| Compound | Space group | Method | Remark | Incompressibility [GPa] | measured |
|---|---|---|---|---|---|
| MgCd₃Sn₂O₈ | R3̄m, no. 166 | PET-OMat-S+D3(BJ) (machine-learned potential) | - | 132 | - |
| La₂IrPd | Amm2, no. 38 | PET-OMat-S (machine-learned potential) | - | 77 | - |
| Fe₂Bi₂O₇ | C2/m, no. 12 | r2SCAN meta-GGA | doubtful | 56 | - |
| SrGa₂S₂Se₂ | Cccm, no. 66 | HSE12 | - | 35 | - |
| Ge₂SnTe₂S₂ | Cm, no. 8 | r2SCAN meta-GGA | - | 29 | - |
| NbIrCo₂ | P4/mmm, no. 123 | DFT (PBEsol) | - | 288 | - |
| In₅AlAs₂Sb₄ | P3m1, no. 156 | DFT (PBEsol) | - | 48 | - |
| BeCd2STe2 | P63mc | PET-OMat-S+D3(BJ) (machine-learned potential) | - | 50 | - |
| Mn₂Al₂SiGe | Imma, no. 74 | DFT (PBEsol) | - | 145 | - |
| scandium orthoaluminate (ScAlO₃) | P2₁/m, no. 11 | DFT (PBEsol) | - | 155 | ScAlO3 (orthorhombic perovskite, Pnma): bulk modulus = 232 GPa (298 K) |
| AgPN₂ | I4̄2d, no. 122 | DFT (PBEsol) | - | 199 | - |
| barium triselenide (BaSe₃) | P4/mbm, no. 127 | PET-OMat-S+D3(BJ) (machine-learned potential) | - | 45 | - |